Ruthenium on the zirconium site in monoclinic O₂Zr [P2₁/c] (charge +2, spin 1, about C1 symmetry, nucleus: Zr with 7 O at 2.04 to 2.27 Å, 3.45 Å from the atom with the most spin) was studied in PBEsol on HSE06 geometries (remark: not checked against measurements; the ground state is unsure), where its CQ(⁹¹Zr) equals -27.4 MHz.